First-principles data

1. Sn2PbSSeTe in I4mm: HSE06 calculated smallest direct gap 0.473 eV
2. ZrTe2S6 in C2/m, no. 12, biaxially strained by -2% in the (001) plane: HSE06+D3(BJ) calculated smallest direct gap 1.216 eV, energy difference ΔE with respect to the unstrained lattice 5.071 meV/atom, average in-plane stress (tensile positive) -1.868 GPa
3. ordered Zr0.5Ti0.25Hf0.25O2 in Imm2, no. 44: TM calculated smallest direct gap 2.882 eV
4. ordered GaP0.6Sb0.4 in I-4m2, no. 119: BEEF-vdW calculated smallest direct gap 0.165 eV